{"formula": "W(110)/w-Al₀.₆₇Sc₀.₃₃N(0001)/W(110) capacitor in short circuit", "case": "8 cation planes thick, ordered alloy with zigzag chains of the rarer cation, bcc W strained to fit the film, abrupt single-domain model, with 2/3 N added for each outermost cation at its top interface, at the top electrode", "xc": "TASK on r²SCAN+rVV10 geometries", "remark": "the same calculation in r2SCAN+rVV10 missed its lab check; an electrode reconstructed; includes any change in the interface's bonding", "ΔΦB for electrons (P away from electrode − P toward electrode) [eV]": -0.08}
{"formula": "[11̄0]-axis Σ11 (113) symmetric tilt CSL boundary with manganese solute atoms in body-centred cubic molybdenum", "case": "on Mo sites, solute coverage 1.01 atoms/nm²", "xc": "r²SCAN + Landauer transport", "remark": "this method missed its lab check on pure metals' clean boundaries; what a magnetic solute adds depends strongly on the functional; the functionals differ on the solute's moment; may not be converged", "spin-up areal resistance [fΩ m²]": 1.81, "specific resistance, ↓ spin channel only [fΩ m²]": 1.77}
{"formula": "TiN(111)–orthorhombic Hf₀.₅Zr₀.₅O₂–TiN(111) sandwich structure with its oxygen content raised by 5.6 atoms/nm²", "case": "Hf atom (bonded to 1 H at 1.99 Å and 6 O at 2.04 to 2.39 Å; bonded to the added H; 2.7 Å into the orthorhombic Hf0.5Zr0.5O2 from the electrode's outer plane that the polarization points towards) at H on O's site (1.9 Å into the orthorhombic Hf0.5Zr0.5O2 from the electrode's outer plane that the polarization points towards) in a stack", "xc": "LAK ΔSCF on r²SCAN geometries", "remark": "atoms' shifts narrowly missed their lab check; one small model of the interface; the oxide has a head-to-head domain wall; without the defect, a final state screened by an electron from the metal, up to 1 eV under the poorly screened one; a final state screened by an electron from the metal, up to 1 eV under the poorly screened one; the frozen core made Hf's shifts 21% too large in test molecules", "Hf 4f binding energy shift with respect to the same atom without the defect [eV]": -1.17}
{"formula": "amorphous Ga-Zn mixed oxide with a molar Ga-to-Zn ratio of 1:1", "case": "O atom (bonded to 1 Ga and 2 Zn; 3.36 Å from the defect) at interstitial H (charge +1; as a hydroxyl; nearest metals Ga at 2.4 Å, Zn at 2.6 Å, Ga at 3.2 Å, Zn at 3.4 Å and Zn at 3.6 Å)", "xc": "HSE06 on r²SCAN geometries", "remark": "such values missed their lab check; a learned potential made the glass; includes a lasting rearrangement of the glass", "nuclear quadrupole coupling constant C_Q of ¹⁷O [MHz]": 4.57}
{"formula": "protolytic ligand substitution of In(CH₃)₃(g) with CH₃CH(CH₃)OH(g) that produces In(CH₃CH(CH₃)O)(CH₃)₂(g) and releases CH₄(g)", "xc": "r²SCAN-D4//ωB97X-D3(BJ)", "heat of reaction ΔH at 298 K [kJ/mol]": -80.4}
{"formula": "alpha-quartz silica", "sg": "P3₂21, No. 154", "case": "Ge replacing Si neighboring Zr replacing Si (Ge_Si–Zr_Si), charge -1, spin 1/2, about C1 symmetry, nucleus: O with 1 Si at 1.59 Å and 1 Ge at 1.83 Å, 1.83 Å from the atom with the most spin", "xc": "HSE06 hybrid DFT", "remark": "a lower, rearranged state exists", "¹⁷O HFC principal value Aii (lowest in magnitude) [MHz]": -119, "intermediate-magnitude principal value of the ¹⁷O hyperfine tensor [MHz]": -120, "oxygen-17 hyperfine interaction tensor eigenvalue farthest from zero [MHz]": -180, "core spin-polarisation contribution to A_iso(¹⁷O) [MHz]": 14.7}
{"formula": "supported Nb_4 cluster on a single layer of MoTe₂", "case": "lowest-energy structure lying parallel to the surface", "xc": "r²SCAN+rVV10", "closest Nb···Nb contact within the cluster [Å]": 2.26, "d_min(Te_surf) [Å]": 2.71, "overall charge state of the cluster from Bader charge analysis [e]": 1.09, "sum of the Hirshfeld spin moments of the cluster atoms [μ_B]": 0.9, "energy to detach the cluster from the support with its shape held frozen (positive if bound) [eV]": 3.68}
{"formula": "monoclinic zirconia", "sg": "P2₁/c, No. 14", "case": "Ga replacing Zr neighboring an O vacancy (Ga_Zr–V_O), charge 0, spin 1/2, on the O site with 3 Zr at a mean 2.09 Å, about C1 symmetry, nucleus: Zr with 7 O at 2.06 to 2.29 Å, 3.4 Å from the atom with the most spin", "xc": "PBEsol on HSE06 geometries", "remark": "hardly checked against measurements for such a metal; this charge is never the stable one; much of the isotropic part may be the PAW potential's error; the isotropic part is numerically unsure by about 3 MHz; the orbital term is left out, and may be large; the isotropic part lacks core polarization", "isotropic ⁹¹Zr HFCC [MHz]": -10.2}
{"formula": "amorphous mixed oxide of indium, gallium and zinc in the atomic proportions 4:1:1", "case": "O atom (bonded to 4 In; 3.87 Å from the defect) at interstitial H (charge -1; as a hydroxyl; nearest metals In at 2.6 Å, In at 2.7 Å, In at 2.7 Å, In at 2.7 Å and In at 2.7 Å)", "xc": "r2SCAN meta-GGA", "remark": "not checked against measurements; a learned potential made the glass; the structure isn't a minimum in HSE06; it may ionize in a larger cell; metals trap two of the electrons, and in HSE06 such forms are almost never as stable as charge +1; without the cell's charged background, about 0.2 eV higher per unit of positive charge; with the core hole its sign may differ", "initial-state contribution to the O 1s binding energy shift from the average over O atoms in the defect-free film [eV]": 0.17, "initial-state ΔBE(O 1s) vs. the same atom without the defect [eV]": 0.22}
{"formula": "InSb (F-43m) with C on 6.25% of the Sb sites (9.0×10²⁰ cm⁻³)", "case": "periodic array of neutral dopants, at the undoped r2SCAN+rVV10 lattice", "xc": "r2SCAN meta-GGA", "remark": "the same calculation in HSE06 missed its lab check", "Δm*_opt/m*_opt due to SOC (undoped host, rigid bands, same p) [%]": 28}
{"formula": "IrAl3", "sg": "P63/mmc", "case": "cleavage on the (01-12) plane, Na3As-type structure, cut between atomic planes 0.89 Å apart, with Ir and Al outermost on both sides", "xc": "r2SCAN meta-GGA", "decohesion stress at 0.15 Å opening without atomic relaxation [GPa]": 13.2, "decohesion stress at 0.3 Å opening without atomic relaxation [GPa]": 20.9, "decohesion stress at 0.45 Å opening without atomic relaxation [GPa]": 24.9, "decohesion stress at 0.6 Å opening without atomic relaxation [GPa]": 26.2, "decohesion stress at 0.8 Å opening without atomic relaxation [GPa]": 24.8, "decohesion stress at 1.05 Å opening without atomic relaxation [GPa]": 19.3}
{"formula": "B-niobium pentoxide", "case": "Ba replacing Nb (Ba_Nb)", "xc": "r2SCAN meta-GGA", "Bader charge of the Ba atom in charge state +3 [e]": 1.65, "Bader charge of the Ba atom in charge state +1 [e]": 1.63, "Bader charge of the Ba atom in charge state 0 [e]": 1.63, "Bader charge of the Ba atom in charge state -1 [e]": 1.62, "Bader charge of the Ba atom in charge state -3 [e]": 1.61}
{"formula": "hydroxylated MgO(111), with 13.1 bridging OH per nm²", "case": "surface O atom (bonded to H and 3 Mg, and to Hf of the adsorbate; donating 2 H bonds to O; 0.4 Å above the adsorbate-free surface's top heavy atom) beside intact adsorbed Hf(NMe2)4, coverage 1.09 per nm²", "xc": "r²SCAN on r²SCAN+rVV10 geometries", "net Bader charge of the oxygen atom in the ground state [e]": -1.47, "O Bader charge (core-hole state, incl. hole charge) [e]": -0.93}
{"formula": "the reaction SiHCl3* → SiHCl2* + Cl* on Ni/Si-terminated NiSi(111) precovered with 1.9 dmap per nm²", "case": "1.54 nm² cell, dmap: 1-dimethylamino-2-propoxide", "xc": "rev-vdW-DF2", "remark": "this method missed its lab check on clean surfaces' barriers; the layer has a lower arrangement that the search missed; the saddle is mainly another motion than the bond's breaking", "activation barrier relative to the adsorbed reactant [eV]": 0.44, "reverse activation energy relative to the separately adsorbed products [eV]": 1.99}
{"formula": "zinc-blende gallium arsenide", "sg": "F4̄3m, No. 216", "case": "interstitial C (Cᵢ), charge 0, Cs but nearly C2v symmetry, atom: the defect's C, with 1 As and 2 Ga as neighbours", "xc": "r2SCAN meta-GGA", "remark": "the ground state's spin is unsure", "Einstein frequency along the stiffest axis (all other atoms fixed) [cm⁻¹]": 737, "second-highest vibrational wavenumber from the single-atom partial Hessian (all other atoms frozen) [cm⁻¹]": 687, "lowest principal Einstein frequency of the atom with the rest of the lattice held fixed [cm⁻¹]": 241}
{"formula": "h-BN-like ZnO with 8.33% Be substitution on the cation sublattice, layers constrained to be planar", "case": "in-plane lattice fixed to that of wurtzite (0001) at +2% biaxial strain, one Zn₄₄Be₄O₄₈ special quasirandom structure", "xc": "r²SCAN+rVV10", "remark": "not checked against measurements", "energy referenced to the wurtzite film [meV per formula unit]": 162.5}
{"formula": "V_O + N near the interface of a-SiO₂ on a-InGaZnO₄", "case": "within non-crystalline SiO₂, 5.6 Å from interface no. 1", "xc": "HISS", "remark": "one site in one model; a metastable level in HSE06; the passivant doesn't stay bonded at the defect; includes a wider rearrangement of the stack; an unsure charge correction; its depth differs with its charge; the same calculation in HSE06 missed its lab check", "Et − Ev (+5/+4), a-InGaZnO₄ [eV]": 0.70}
{"formula": "titanium trialuminide", "sg": "I4/mmm, No. 139", "case": "interstitial I (Iᵢ), minimum-energy configuration, I_Al plus kicked-out Al, I coordination 4 Ti + 8 Al, off-lattice host Al", "xc": "r2SCAN meta-GGA", "ħω_min of the three I normal modes (frozen host) [meV]": 16, "intermediate ħω of the three localized I modes in a rigid host lattice [meV]": 19, "highest vibrational mode energy ħω of I (host atoms fixed) [meV]": 19}
{"formula": "amorphous In-Zn mixed oxide with a molar In-to-Zn ratio of 2:1", "case": "O atom (bonded to 2 In and 1 Zn; 3.37 Å from the defect) at an O vacancy with one H 3.7 Å away (charge -1; as H on metal; the missing O was bonded to 1 In and 2 Zn; the metals nearest to the vacant site are Zn at 1.7 Å, In at 1.8 Å, Zn at 1.8 Å, Zn at 3.0 Å and In at 3.4 Å)", "xc": "r2SCAN meta-GGA", "remark": "such values missed their lab check; a learned potential made the glass; it may ionize in a larger cell; metals trap two of the electrons, and in HSE06 such forms are almost never as stable as charge +1", "nuclear quadrupole coupling constant C_Q of ¹⁷O [MHz]": 2.19, "electric field gradient asymmetry parameter": 0.72}
{"formula": "MeCpRh(CHD) + N₂H₄ thermal ALD process for Rh on Rh(100)", "case": "doses: 10 Pa for 2 s then 100 Pa for 10 s, with 5 s purges, chd: 1,3-cyclohexadiene", "xc": "a mean-field microkinetic model on rev-vdW-DF2 (worse than guessing on published processes)", "remark": "this model missed its lab check; the model has no sink for the precursor's carbon, so any that stays limits growth; rests on which adsorbates are assumed to crowd each other; the precursor may go on decomposing, so the real window may end far lower; near this end, the cycles swing, perhaps falsely, and their mean is taken", "bottom of the ALD process temperature window, scan of 50–400 °C [°C]": 375}
{"formula": "diamond cubic silicon", "case": "substitutional Al neighboring substitutional Te (Al_Si–Te_Si), M_tot = 0 μ_B at q = +1, M_tot = 1 μ_B at q = 0", "xc": "HISS", "remark": "depends on the cell's size", "ΔQ (+1/0) [amu^½ Å]": 0.78, "largest shift in atomic position between the relaxed +1 and 0 charge states [Å]": 0.05}
{"formula": "Co substituting for Si at the (101) twin boundary in C54 TiSi2", "case": "1.24 solute atoms per nm², with a the shortest axis and c the longest", "xc": "r²SCAN + Landauer transport", "remark": "this method missed its lab check on pure metals' clean boundaries; what a magnetic solute adds depends strongly on the functional; the functionals differ on the solute's moment; may not be converged", "excess specific resistance relative to the clean boundary [fΩ m²]": 0.219, "Sharvin-corrected specific resistance [fΩ m²]": 1.20, "R̄ [%]": 43.6, "Landauer conductance per unit area [×10¹⁵ S/m²]": 0.3629}
{"formula": "hydroxylated monoclinic HfO2(-111), with 2.3 terminal OH and 2.3 bridging OH per nm²", "case": "band of the symmetric C-H stretch of CH3 bonded to C (2 modes per cell) at the reacting site after the step O-H* + GaEt3 → O-GaEt2* + C2H6, 1.3 nm² cell", "xc": "rev-vdW-DF2", "remark": "the product may have lower forms", "average length of the bonds undergoing the stretching vibration [Å]": 1.106}
{"formula": "1H-MoS₂ monolayer (free-standing) with one upper-face S replaced by O, plus one N atom", "xc": "HSE06-D3(BJ) on r²SCAN+rVV10 geometries", "remark": "r2SCAN+rVV10 missed the one such barrier measured; partly strain, at r2SCAN+rVV10's lattice constant", "energy of the penetration transition state with respect to the isolated atom [eV]": 0.39, "transition-state energy for passing through the sheet, relative to ½ N₂ [eV]": 5.26, "energy at the transition state for passing through, with respect to adsorption on the pristine sheet [eV]": 1.43}
{"formula": "gaseous Cu(hfac)2", "case": "name: bis(hexafluoroacetylacetonato)copper", "xc": "B2GP-PLYP-D3(BJ)//ωB97X-D3(BJ)", "remark": "not checked against measurements", "IE_v [eV]": 10.16, "electron affinity (adiabatic) [eV]": 3.48, "first VDE of the corresponding monoanion [eV]": 4.67}
{"formula": "amorphous Si3N4 with 4.3 NH2 and 4.3 NH per nm²", "case": "etch step (*N)2(*NH)Si(NH2) + HF(g) + NH3(g) → (*N)(*NH)SiF(NH2) + *NH + NH3(g) (HF breaking the Si-N back bond (to *N), with NH3 as the proton's relay), at the Si that starts bonded to N at 1.71, N at 1.71, N at 1.81 and N at 1.85 Å, whose 1.81 Å bond breaks, 1.16 nm² cell", "xc": "HSE06-D3(BJ)//r²SCAN+rVV10", "remark": "not checked against measurements; a better way to the gas may need less; its edge-sharing tetrahedra may be unusually reactive; one patch of a glass that a learned potential made; one site of one small amorphous model; the surface is metastable, as it has a lower form", "energy required to desorb the volatile reaction product [eV]": 0.57}
{"formula": "the aqueous cleavage of the Ge-Ge bond of Ge(OH)2F-GeH3 (a cluster model of germanium) by F⁻", "case": "3 further explicit waters, etchant at 1 mol/L, associative path", "xc": "LC-ωPBE-D3(BJ)/SMD//B3LYP-D4", "remark": "this method missed its lab check", "Gibbs free energy change ΔG from the free reactants to the 3rd intermediate (bond broken, central atom bearing a new group) at 25 °C [kJ/mol]": 130.9, "ΔG_TS4 relative to the sum of the isolated reactants (transfer of 2 H, T = 25 °C) [kJ/mol]": 138.3, "relative Gibbs energy of the post-reaction complex (25 °C, separated reactants as zero) [kJ/mol]": -1.2}
{"formula": "dissociation of adsorbed SiBrCH₃ into adsorbed CH₃ and SiBr on the Si-terminated Mo₅Si₃(110) surface", "xc": "harmonic transition-state theory on rev-vdW-DF2", "remark": "this method missed its lab check on barriers", "log10 kf(200 °C) in s⁻¹": -3.5, "log10 kf(300 °C) in s⁻¹": -0.6, "log10 kf(400 °C) in s⁻¹": 1.4, "log10 of the site-normalized backward rate constant in s⁻¹ at unit coverages, 300 °C": 2.3}
{"formula": "MgZn3Se4", "sg": "P-43m", "case": "interstitial Ru, an ordered alloy", "xc": "HSE06 hybrid DFT", "remark": "a lower state may be missing; this method missed its lab check on levels", "zero-phonon line (ZPL) for electron capture at q = +2 [eV]": 1.58, "Franck–Condon relaxation energy on electron trapping by the +2 charge state [eV]": 0.53, "mean phonon energy ħω for electron capture at q = +2 [meV]": 20, "S (Huang–Rhys, lower bound) for e⁻ capture at q = +2": 26.5, "classical energy barrier to non-radiative electron capture by the defect in charge state +2 [eV]": 0.53, "peak emission energy Eem for electron capture at charge +2 (if radiative) [eV]": 1.05}
{"formula": "Cr segregant at the N-terminated Ru(0001)/TiN(111) coincidence interface", "case": "one solute atom per 1.01 nm², with TiN strained 0.3% and 0.3% to fit a 16:13 surface-cell match at 13.9° rotation", "xc": "r2SCAN meta-GGA", "remark": "not checked against measurements; an idealized interface, with no sites tried inside the TiN", "free-surface segregation energy of a solute from a substitutional site in bulk Ru to the TiN fracture surface (negative if bound) [eV]": -1.47}
{"formula": "the reaction SiH2I2* → SiHI2* + H* on Si-terminated tetragonal WSi2(112) precovered with 14.5 F per nm²", "case": "1.24 nm² cell", "xc": "r²SCAN+rVV10//rev-vdW-DF2", "remark": "the same calculation in rev-vdW-DF2 missed its lab check on clean surfaces' barriers; the layer has a lower arrangement that the search missed; the surface itself rearranges; counts from the reactant's rearranged layer; may include a further rebuilding of the surface; only an estimate, as no saddle converged", "ETS relative to the gas-phase reactant [eV]": 1.16, "change in apparent activation energy relative to the clean surface, both measured from the gas phase [eV]": 1.57}
{"formula": "Pt(111)/w-Al₀.₆₇Sc₀.₃₃N(0001)/Pt(111) capacitor in short circuit", "case": "8 cation planes thick, ordered alloy with zigzag chains of the rarer cation, fcc Pt strained to fit the film, abrupt single-domain model, with Mo in place of the metal of the electrode's first plane at its top interface, polarized away from the top interface, planes counted from the interface that the polarization points away from", "xc": "r²SCAN+rVV10", "remark": "not checked against measurements; an electrode reconstructed", "out-of-plane polar cation–anion displacement δz in cation plane 1 [Å]": 0.60, "out-of-plane polar cation–anion displacement δz in cation plane 2 [Å]": 0.53, "out-of-plane polar cation–anion displacement δz in cation plane 3 [Å]": 0.54, "out-of-plane polar cation–anion displacement δz in cation plane 4 [Å]": 0.55, "out-of-plane polar cation–anion displacement δz in cation plane 5 [Å]": 0.55, "out-of-plane polar cation–anion displacement δz in cation plane 6 [Å]": 0.54}